DFT results

Formula; System; Method; Remark; Core-level C 1s binding-energy shift (relative to C bonded to 3 H and N in gaseous Al(NMe2)3) [eV]
amorphous HfO2 with 6.7 OH per nm²; "C atom (bonded to 3 H and N; one of 6 alike) of intact adsorbed Al(NMe2)3, coverage 0.84 per nm²"; HSE06 ΔSCF on r2SCAN+rVV10 geometries; "not checked against measurements; one small patch, and a learned potential made the glass; at best metastable, as a reacted form is lower"; -1.05